Q: What does r²SCAN+rVV10 give for monoclinic Ni3Sn4(001)/hexagonal NdGa2(0001), lattice match 2?
A: The work per unit area to separate the interface into two free surfaces is 2.46 J m-2, the shortest interatomic distance across the interface is 2.63 Å and the contact potential across the interface is 0.773 eV.